With DFT (PBEsol), we obtain for Ti₂CN [R3̄m] a smallest principal value of the phonon-limited resistivity tensor at 300 K of 11.69 μΩ·cm, a ratio of the resistivity along the least conductive direction to that along the most conductive of 1.02, an electron-phonon resistivity at 77 K in the Ziman approximation of 0.48 μΩ·cm, a phonon-limited TCR at 300 K of 0.509 % per K, a Drude transport lifetime τ_tr at T = 300 K of 10.5 fs and an unscreened plasma energy ħω_p calculated with the PBEsol functional of 6.28 eV. Calculations on MgCrB₄ [Pbam] with DFT (PBEsol) yield a D_calc of 3.80 g cm⁻³, a formation energy ΔE_cp relative to the most competing phases of 26 meV/atom and a DOS at the Fermi level of 0.09 per eV per atom. Calculations on LaCeN₂ [R3̄m] with DFT (r2SCAN) yield a shear modulus of 73 GPa and a Young's modulus of 183 GPa. With r²SCAN+rVV10, we obtain for BiScO4 [I41md] a net spin moment of 0.00 μ_B/atom. With DFT (r2SCAN), we obtain for Sc₂Fe₃Al (011̄5) [R3̄m] a work function Φ of 3.75 eV. With DD-RSH-CAM with spin-orbit coupling, we obtain for BiAlTeCl₄ [I4̄] a theoretical VBM–CBM gap of 2.38 eV. Calculations on Ba2GaGeP [P21/m] with hybrid DFT (HSE06) yield a ΔH_f of -0.81 eV per atom. Calculations on ecandrewsite (ZnTiO₃) (gap: HSE06, wavelength: 589, thickness: 500) with an independent-particle absorption spectrum (r²SCAN, shifted to HSE06's gap) yield a theoretical absorption onset relative to the band gap of 0.12 eV, a n(589 nm) of 2.25 and a birefringence at a wavelength of 589 nm of 0.155.